Calculated properties

According to vdW-DF-cx, orthorhombic Ta2ZrC (space group Cmmm, No. 65) ((001) plane strained biaxially by +1%) has a V/N of 16.2 Å3/atom.
According to HSE06, trigonal MoW2Ta2N5 (space group P3m1, No. 156) (+2.4% [0001] uniaxial strain) has a theoretical electronic band gap of 0.00 eV.